[ωB97M-V//r2SCAN+rVV10] (01-12) GaF3 at the fivefold site, ligand transfer F* + AlCl3 → Cl* + AlFCl2, which hands Cl to a top Ga atom (originally bonded to 5 F), 2.01 nm² cell (remark: not checked against measurements): adsorption energy before reaction (negative if bound) = -2.49 eV
[rev-vdW-DF2//r2SCAN+rVV10] β-Si3N4(0001) with 6.0 Si-H and 6.0 NH per nm², etch step (*N)2(*NH)SiH + HCl(g) → (*N)(*NH)SiHCl + *NH (HCl breaking the Si-N back bond (to *N)), 1.50 nm² cell (remark: not checked against measurements): reactant adsorption energy (negative if bound) = -0.34 eV, reaction energy from separated reactants to product = 0.78 eV, net energy change from non-interacting reactants to product at the preferred site among those tested = 0.06 eV